DFT (PBE) predicts that antiperovskite CCo3Zn has a net magnetic moment of 0.22 μB/atom. DFT (PBEsol) gives monoclinic FePRuSi [Pm] ((2+2) SL) a net magnetic moment of 0.12 μB/atom.